Simulation summary

Task: estimate the r²SCAN shifted to the HSE06 gap result for Nd(OH)2Cl (space group P21/m).
Answer: zero-frequency electronic refractive index 1.81, high-frequency dielectric constant ε∞ 3.28, refractive index at 589 nm 1.83, long-wavelength birefringence 0.024, birefringence Δn at 589 nm 0.024 and Abbe value 51

Q: What does r²SCAN shifted to the HSE06 gap give for Ca3MgU2N6 (space group C2/m)?
A: The zero-frequency electronic refractive index is 2.45, the high-frequency dielectric constant ε∞ is 6.02, the refractive index at 589 nm is 2.61, the long-wavelength birefringence is 0.190, the birefringence Δn at 589 nm is 0.225 and the direct absorption onset at α = 1 μm⁻¹ is 2.35 eV.